Calculated properties

With DD-PBE0 on HSE06 geometries, we obtain for the Ge-Hf pair (Ge_{Al}–Hf_{Al}) in alpha-aluminum oxide (#167) (q = +1, S = 1/2, approximately C3 symmetry) (remark: this charge is never the stable one) a combined contribution of all aluminum atoms to the net spin magnetisation of 0.01 electrons, a combined contribution of all germanium atoms to the net spin magnetisation of 0.41 electrons, a combined contribution of all hafnium atoms to the net spin magnetisation of 0.02 electrons and a combined contribution of all oxygen atoms to the net spin magnetisation of 0.56 electrons.
Calculations on a vanadium atom occupying an Al lattice site in wurtzite aluminum nitride (#186) (charge q = 0, electron spin 1, symmetry ≈ C_3v) with DD-PBE0 on HSE06 geometries yield a combined contribution of all aluminum atoms to the net spin magnetisation of 0.06 electrons, a combined contribution of all nitrogen atoms to the net spin magnetisation of 0.09 electrons and a combined contribution of all vanadium atoms to the net spin magnetisation of 1.85 electrons.